DFT results

Ga<sub>5</sub>AlP<sub>3</sub>As<sub>3</sub> in No. 8, -2% [100] uniaxial strain | PBEsol | maximum first-shell Ga–neighbour separation r<sub>max</sub> 2.441 Å | average lateral strain 0.627 %
Al2PAs in P-4m2, +2.4% biaxial strain in the (001) plane, other dimensions held | LDA | calculated minimum direct band gap 1.345 eV
rutile ZnF<sub>2</sub> in No. 136, +3% [001] uniaxial strain | r²SCAN (remark: doubtful) | hole eff. mass (directional harmonic avg.) 1.698 m₀
ZnGaAlO4 in Imma | HSE06@PBE | calculated bandgap energy 5.02 eV
HfMoS<sub>4</sub> in No. 12 | PBE+D3(BJ) | E<sub>f</sub> -1.12 eV atom⁻¹
Mg<sub>10</sub>ZnPb in No. 189 | PBEsol | cell volume per atom 22.1 A^3/atom
CaTiB4C4 in P4/m, -3% biaxial strain in the (001) plane | PET-OMat-S (machine-learned potential) | cell volume per atom 8.9 A^3/atom
BaSrZr<sub>2</sub>S<sub>6</sub> in No. 187, in the unit cell of BaSrTi<sub>2</sub>S<sub>6</sub> | PBEsol | density of states N(E) averaged over approximately E<sub>F</sub> ± 0.2 eV 0.198 states/eV per atom
Fe<sub>5</sub>Co<sub>3</sub>Pt<sub>2</sub> in No. 123 | r²SCAN | net spin moment 2.07 μB per atom
Sn<sub>3</sub>Ge<sub>4</sub>Te<sub>7</sub> in No. 12, (010) in-plane biaxial strain of +1.5% | r²SCAN | a-axis length 19.21 Å | b-axis length 4.305 Å | cell parameter along the c axis 10.83 Å | density 6.160 g/cm³ | mean distance to the closest neighbouring atom 3.012 Å | shortest Ge–X distance (X in the first shell) 2.935 Å
Cr<sub>4</sub>MoN<sub>5</sub> in No. 166 | PBE | cell volume per atom 9.2 A^3/atom
Fe<sub>3</sub>Pd<sub>2</sub> in No. 139 | PBE | net spin moment 1.84 μB per atom